[DFT-PBEsol] orthorhombic CaZrO3 (space group Pnma): onset of strong absorption (10 per μm) = 4.393 eV, reflectance at 589 nm = 15.03 %, refractive index at 589 nm = 2.267, extinction coefficient at 589 nm = 0.000, refractive index at 193 nm = 2.112, extinction coefficient at 193 nm = 1.543 [measured: refractive index 2.06 (orthorhombic perovskite, at 589 nm, greatest principal value)]
[hybrid DFT (HSE06)] monoclinic PbCaP2O8 (space group C2/c), on the lattice of CaGeP2O8: onset of strong absorption (10 per μm) = 4.598 eV, reflectance at 589 nm = 9.288 %, refractive index at 589 nm = 1.877, extinction coefficient at 589 nm = 0.000, refractive index at 193 nm = 1.794, extinction coefficient at 193 nm = 0.426
[hybrid DFT (HSE06)] rhombohedral Ir4As4TeS3 (space group R3): onset of strong absorption (10 per μm) = 2.776 eV, reflectance at 589 nm = 34.85 %, refractive index at 589 nm = 3.883, extinction coefficient at 589 nm = 0.000, refractive index at 193 nm = 2.420, extinction coefficient at 193 nm = 2.615
[DFT-PBEsol] tetragonal GaCuMg2Se4 (space group I-4), at 6 GPa: onset of strong absorption (10 per μm) = 2.392 eV, reflectance at 589 nm = 25.72 %, refractive index at 589 nm = 3.045, extinction coefficient at 589 nm = 0.191, refractive index at 193 nm = 2.304, extinction coefficient at 193 nm = 2.207
[hybrid DFT (HSE06)] M'-lutetium tantalate, -0.75% biaxial strain in the (010) plane (remark: doubtful: the result may have an error that comes from the set-up or the analysis): onset of strong absorption (10 per μm) = 6.229 eV, reflectance at 589 nm = 12.36 %, refractive index at 589 nm = 2.085, refractive index at 193 nm = 2.989, extinction coefficient at 193 nm = 0.342
[mBJ] monoclinic CaBaGeS4 (space group P21/m): onset of strong absorption (10 per μm) = 4.289 eV, reflectance at 589 nm = 14.47 %, refractive index at 589 nm = 2.228, extinction coefficient at 589 nm = 0.000, refractive index at 193 nm = 2.729, extinction coefficient at 193 nm = 1.528
[MGGAC] orthorhombic Pb2Cs4Cl4IBr3 (space group Amm2) (remark: doubtful: the k-mesh, or the interpolation on it, may be too coarse): onset of strong absorption (10 per μm) = 3.353 eV
[DFT-PBEsol] orthorhombic TlSnAgS3 (space group Cmcm), -0.8% biaxial strain in the (001) plane: onset of strong absorption (10 per μm) = 1.378 eV, reflectance at 589 nm = 45.87 %, refractive index at 589 nm = 4.541, refractive index at 193 nm = 1.371, extinction coefficient at 193 nm = 1.954
[DFT (r2SCAN)] rhombohedral YNaSSe (space group R3m), +1.5% shear strain between [0001] and [1-100]: onset of strong absorption (10 per μm) = 3.328 eV, reflectance at 589 nm = 18.67 %, refractive index at 589 nm = 2.522, extinction coefficient at 589 nm = 0.000, refractive index at 193 nm = 2.258, extinction coefficient at 193 nm = 1.709
[SCAN+rVV10] hexagonal CuCNTe (space group P63mc): onset of strong absorption (10 per μm) = 2.969 eV, reflectance at 589 nm = 19.71 %, refractive index at 589 nm = 2.572, extinction coefficient at 589 nm = 0.230, refractive index at 193 nm = 1.962, extinction coefficient at 193 nm = 1.113
[DFT-PBEsol] TlAgMnSnBr6 (space group R3): onset of strong absorption (10 per μm) = 2.377 eV, reflectance at 589 nm = 25.38 %, refractive index at 589 nm = 3.030, extinction coefficient at 589 nm = 0.017, refractive index at 193 nm = 1.749, extinction coefficient at 193 nm = 1.453
[DFT-PBEsol] orthorhombic Ag2AsOF5 (space group Imm2): onset of strong absorption (10 per μm) = 5.019 eV, reflectance at 589 nm = 7.019 %, refractive index at 589 nm = 1.716, extinction coefficient at 589 nm = 0.072, refractive index at 193 nm = 1.851, extinction coefficient at 193 nm = 0.462
[DFT (r2SCAN)] orthorhombic AgH2OCl (space group Pmma), -2% biaxial strain in the (001) plane: onset of strong absorption (10 per μm) = 4.425 eV, reflectance at 589 nm = 9.319 %, refractive index at 589 nm = 1.879, extinction coefficient at 589 nm = 0.002, refractive index at 193 nm = 1.970, extinction coefficient at 193 nm = 0.560
[MS0] rhombohedral HfY2MgO6 (space group R3): onset of strong absorption (10 per μm) = 5.723 eV, reflectance at 589 nm = 11.22 %, refractive index at 589 nm = 2.007, extinction coefficient at 589 nm = 0.000, refractive index at 193 nm = 2.885, extinction coefficient at 193 nm = 0.590
[DFT (r2SCAN)] monoclinic Al4CaBaO8 (space group Pm), -2.25% biaxial strain in the (100) plane, other dimensions held: onset of strong absorption (10 per μm) = 6.037 eV, reflectance at 589 nm = 8.433 %, refractive index at 589 nm = 1.819, extinction coefficient at 589 nm = 0.000, refractive index at 193 nm = 2.136, extinction coefficient at 193 nm = 0.244
[DFT-PBEsol] orthorhombic cesium lead triiodide (space group Cmcm), +1.6% biaxial strain in the (001) plane, other dimensions held: onset of strong absorption (10 per μm) = 2.561 eV, reflectance at 589 nm = 22.05 %, refractive index at 589 nm = 2.771, extinction coefficient at 589 nm = 0.002, refractive index at 193 nm = 1.804, extinction coefficient at 193 nm = 1.198 [measured: unstrained CsPbI3 (phase not stated): refractive index 2.46 (at 435 nm)]
[hybrid DFT (HSE06)] monoclinic BiZnMgSbN4 (space group Pc), -1% biaxial strain in the (001) plane: onset of strong absorption (10 per μm) = 2.408 eV, reflectance at 589 nm = 27.57 %, refractive index at 589 nm = 3.211, extinction coefficient at 589 nm = 0.005, refractive index at 193 nm = 2.158, extinction coefficient at 193 nm = 1.488
[rev-vdW-DF2] SiH4 (space group C2/c): onset of strong absorption (10 per μm) = 6.624 eV, reflectance at 589 nm = 6.427 %, refractive index at 589 nm = 1.679, extinction coefficient at 589 nm = 0.000, refractive index at 193 nm = 2.493, extinction coefficient at 193 nm = 0.041
[evGW@r²SCAN] orthorhombic Mg4SSe2Te (space group Fmm2): onset of strong absorption (10 per μm) = 5.321 eV, reflectance at 589 nm = 12.24 %, refractive index at 589 nm = 2.076, extinction coefficient at 589 nm = 0.000, refractive index at 193 nm = 3.189, extinction coefficient at 193 nm = 1.067
[WC] alpha-TeO2 (space group P41212), +3% biaxial strain in the (001) plane: onset of strong absorption (10 per μm) = 3.143 eV, reflectance at 589 nm = 21.04 %, refractive index at 589 nm = 2.695, extinction coefficient at 589 nm = 0.000, refractive index at 193 nm = 2.027, extinction coefficient at 193 nm = 1.453 [measured: unstrained TeO2 (P41212): refractive index 2.27 (at 633 nm)]
[hybrid DFT (HSE06)] tetragonal CuSrSeF (space group P4/nmm): onset of strong absorption (10 per μm) = 3.518 eV, reflectance at 589 nm = 17.23 %, refractive index at 589 nm = 2.419, extinction coefficient at 589 nm = 0.000, refractive index at 193 nm = 2.064, extinction coefficient at 193 nm = 1.239
[evGW0@PBEsol] HfSn2PtS8 (space group P3m1), +1.2% biaxial strain in the (0001) plane: onset of strong absorption (10 per μm) = 2.389 eV, reflectance at 589 nm = 30.86 %, refractive index at 589 nm = 3.497, extinction coefficient at 589 nm = 0.089, refractive index at 193 nm = 2.539, extinction coefficient at 193 nm = 1.852
[DFT (r2SCAN)] rhombohedral WHfAg2O6 (space group R3) (remark: doubtful: two programs disagree under PBEsol): onset of strong absorption (10 per μm) = 2.780 eV, reflectance at 589 nm = 19.32 %, refractive index at 589 nm = 2.569, extinction coefficient at 193 nm = 1.063
[M06-2X] trigonal Zn6STe5 (space group P3m1): onset of strong absorption (10 per μm) = 5.596 eV, reflectance at 589 nm = 15.68 %, refractive index at 589 nm = 2.311, extinction coefficient at 589 nm = 0.000, refractive index at 193 nm = 3.598, extinction coefficient at 193 nm = 0.604
[SCAN+rVV10] InCdGaF6 (space group P312): onset of strong absorption (10 per μm) = 3.683 eV, reflectance at 589 nm = 6.986 %, refractive index at 589 nm = 1.718, extinction coefficient at 589 nm = 0.000, refractive index at 193 nm = 1.528, extinction coefficient at 193 nm = 0.517
[SCAN] orthorhombic Al4CaBaSe4Te4 (space group C222): onset of strong absorption (10 per μm) = 3.380 eV, reflectance at 589 nm = 20.90 %, refractive index at 589 nm = 2.684, extinction coefficient at 589 nm = 0.000, refractive index at 193 nm = 1.808, extinction coefficient at 193 nm = 2.124
[r²SCANh] Sn3HfS3Se5 (space group P3m1), +1% biaxial strain in the (0001) plane: onset of strong absorption (10 per μm) = 2.494 eV, reflectance at 589 nm = 29.05 %, refractive index at 589 nm = 3.338, extinction coefficient at 589 nm = 0.051, refractive index at 193 nm = 2.495, extinction coefficient at 193 nm = 2.182
[DFT (r2SCAN)] orthorhombic VSc2AsO8 (space group Amm2), +2.25% biaxial strain in the (001) plane: onset of strong absorption (10 per μm) = 4.066 eV, reflectance at 589 nm = 12.65 %, refractive index at 589 nm = 2.104, extinction coefficient at 589 nm = 0.000, refractive index at 193 nm = 2.111, extinction coefficient at 193 nm = 1.030
[SCAN] orthorhombic SnBa3O4 (space group Amm2): onset of strong absorption (10 per μm) = 2.995 eV, reflectance at 589 nm = 16.48 %, refractive index at 589 nm = 2.367, extinction coefficient at 589 nm = 0.000, refractive index at 193 nm = 2.059, extinction coefficient at 193 nm = 0.911
[r²SCAN+D3(BJ)] downeyite (selenium dioxide), -1.2% uniaxial strain along [100]: onset of strong absorption (10 per μm) = 4.388 eV, reflectance at 589 nm = 13.31 %, refractive index at 589 nm = 2.148, extinction coefficient at 589 nm = 0.000, refractive index at 193 nm = 1.962, extinction coefficient at 193 nm = 1.236 [measured: unstrained SeO2 (P42/mbc): refractive index 1.76 (at 589 nm)]
[r²SCAN+D3(BJ)] tetragonal antimony oxybromide (space group P4/nmm): onset of strong absorption (10 per μm) = 3.260 eV, reflectance at 589 nm = 23.69 %, refractive index at 589 nm = 2.897, extinction coefficient at 589 nm = 0.000, refractive index at 193 nm = 1.540, extinction coefficient at 193 nm = 2.157
[DFT (r2SCAN)] tetragonal InPd2Zr2P (space group I-42d), +2.25% biaxial strain in the (100) plane: onset of strong absorption (10 per μm) = 1.286 eV, reflectance at 589 nm = 50.43 %, refractive index at 589 nm = 4.716, extinction coefficient at 589 nm = 2.320, refractive index at 193 nm = 1.884, extinction coefficient at 193 nm = 2.419